Calculated properties

CoSi [P213], interstitial O; r2SCAN + defect scattering theory (remark: not checked against measurements; only the initial slope, as a whole at.% may add far less; it's magnetic in only some functionals; may not be converged with the cell's size); Δρ$_0$/c in the dilute limit: 1050 μΩ cm per at.%
monoclinic hafnium(IV) oxide, interstitial manganese; r2SCAN with HSE06 band edges (remark: a lower state may be missing; less sure for a partly filled d or f shell; an unsure finite-size correction; the carriers may be the host's own; a charge may not be stable; the host's gap may be too narrow); transition level ε(+4/+3) measured from the VBM: 0.49 eV; transition level ε(+4/+3) measured down from the CBM: 5.20 eV